Simulation summary

* InGaZnO₄ in the amorphous phase, O atom (bonded to 1 In, 1 Ga and 1 Zn; 3.21 Å from the defect) at an O vacancy holding one H (charge -1; as H on metal; the missing O was bonded to 3 In and 1 Ga; nearest metals Ga at 1.5 Å, Zn at 1.9 Å, Ga at 2.2 Å, Zn at 3.2 Å and Ga at 3.3 Å): HSE06 on r2SCAN geometries (remark: such values missed their lab check; a learned potential made the glass; metals trap two of the electrons, and in HSE06 such forms are almost never as stable as charge +1; the sign means little, as η is near 1) quadrupole coupling C_Q of ¹⁷O -5.63 MHz